Simulation summary

| formula | symmetry | theory | remark | E_mix (ref. Ti6C3N2 and Ti6Si3N2, both C2/m) [meV per atom] |
|---|---|---|---|---|
| Ti6Si2CN2 | C2 | PET-MAD-S 1.6 (machine-learned potential) | doubtful: the cell and its end members may not have kept one structure | 215.2 |